| formula | symmetry | functional | remark | top optical phonon [cm⁻¹] |
|---|---|---|---|---|
| Co<sub>2</sub>AgPd | P2/m | PET-OMat-S (machine-learned potential) | without LO-TO splitting | 256 |